Computed values

nitrided SiO2 on the (0001) and (000-1) faces of 4H-SiC, Si atom (bonded to 4 C at 1.87 to 1.96 Å; 2.5 Å from the defect's centre; 0.7 Å into the 4H-SiC from the interface at the Si face (0001) of 4H-SiC) at interstitial H (charge +1; 1.1 Å into the amorphous SiO2 from the interface at the Si face (0001) of 4H-SiC) in a stack | HSE06 ΔSCF (remark: atoms' shifts narrowly missed their lab check; one small model of the interface; the frozen core made Si's shifts 12% too large in test molecules) | ΔBE(Si 2p) vs. the interior average of defect-free 4H-SiC 0.70 eV